1. C$_{5}$Cl$_{3}$MnO$_{5}$Sn (#14), -2% isotropic strain within the (001) plane: DFT-HSE06 mean electron mass 1.69 electron masses
2. Li$_{2}$SnGeS$_{4}$ (#8): SCAN+rVV10 mean electron mass 0.49 electron masses
3. NaLi$_{2}$MoO$_{4}$ (#112): DFT-PBEsol (remark: doubtful: the gap is so narrow that the bands may be inverted) mean electron mass 2.45 electron masses
4. C$_{4}$H$_{10}$ (#14), at p = 2 GPa: HISS mean electron mass 1.73 electron masses
5. AgBC$_{4}$PN$_{3}$ (#160), +2.4% [11-20] uniaxial strain, lateral dimensions fixed: DFT-HSE06 mean electron mass 3.35 electron masses
6. SrPtH$_{4}$ (#71), +3.38% [001]/[100] shear strain: DFT-PBEsol mean electron mass 0.26 electron masses
7. In3Ga4PAs6 (Cm): DFT-r2SCAN mean electron mass 0.04 electron masses
8. vacancy-ordered double perovskite potassium hexachlorostannate (#225): SCAN mean electron mass 0.48 electron masses
9. C$_{5}$H$_{10}$N$_{2}$Te$_{2}$ (#15): DFT (LDA) mean electron mass 2.12 electron masses
10. Cl3H4PPb (R3): SCAN+rVV10 mean electron mass 0.38 electron masses
11. CaGeAs$_{2}$ (#122): DFT-PBEsol (remark: doubtful: the gap is so narrow that the bands may be inverted) mean electron mass 0.40 electron masses
12. Sr$_{2}$NiPtO$_{6}$ (#164), lattice parameters set to Ba$_{2}$NiPtO$_{6}$ values: LDA+U mean electron mass 1.39 electron masses
13. MgWN2 (P63/mmc): TASK mean electron mass 0.46 electron masses
14. C$_{10}$HgMn$_{2}$O$_{10}$ (#2), at p = 4.5 GPa: optPBE-vdW (remark: doubtful) mean electron mass 2.29 electron masses
15. Cu$_{2}$SiSe$_{3}$ (#14), +0.75% isotropic strain within the (001) plane: DFT-PBEsol mean electron mass 0.12 electron masses
16. ZrTeFI (P1): r2SCAN+D3(BJ) mean electron mass 0.56 electron masses
17. Lu$_{2}$SSe$_{2}$ (#71): WC mean electron mass 0.31 electron masses
18. Cu$_{2}$InGaS$_{4}$ (#121), at p = 1.5 GPa: DFT-r2SCAN mean electron mass 0.14 electron masses
19. Mo$_{2}$S$_{2}$SeTe, 2D sheet, in-plane strain: +2.4%, biaxial: r2SCAN+rVV10 mean electron mass 0.45 electron masses
20. half-Heusler TiPdGe: DFT (LDA) mean electron mass 1.17 electron masses
21. Ag$_{2}$HgSiS$_{4}$ (#31): SCAN mean electron mass 0.19 electron masses
22. AlGaS$_{2}$Se (#36), under biaxial strain of +1.6% in the (010) plane, other dimensions fixed: vdW-DF-cx mean electron mass 0.43 electron masses
23. SnSi$_{3}$Sb$_{4}$S$_{4}$ (#1): PBEsol+D3 (remark: doubtful: the gap is so narrow that the bands may be inverted) mean electron mass 0.28 electron masses
24. fcc Ar (Fm-3m): vdW-DF3-opt2 mean electron mass 0.55 electron masses [measured: electron mass 0.5 m_e (solid, from Wannier series of Xe impurity, impurity exciton spectra)]
25. PbCdSnS$_{3}$ (#156): DFT (LDA) mean electron mass 0.24 electron masses
26. ScMnBr$_{5}$ (#15): DFT-r2SCAN (remark: doubtful) mean electron mass 2.23 electron masses
27. BaLaNO (#29): AM05 mean electron mass 0.40 electron masses
28. scheelite-type yttrium orthovanadate, -2.4% isotropic strain within the (100) plane: DFT-r2SCAN (remark: doubtful) mean electron mass 3.31 electron masses
29. Cu$_{2}$InAlO$_{4}$ (#10), +1% isotropic strain within the (100) plane: PBEsol+U mean electron mass 0.47 electron masses
30. Sc$_{2}$Si$_{4}$O$_{11}$ (#2): DFT (LDA) mean electron mass 1.60 electron masses
31. B$_{2}$PAs (#160), +2.4% isotropic strain within the (10-10) plane: WC mean electron mass 0.30 electron masses
32. ScAg2InS4 (P2/m): DFT-PBEsol mean electron mass 0.33 electron masses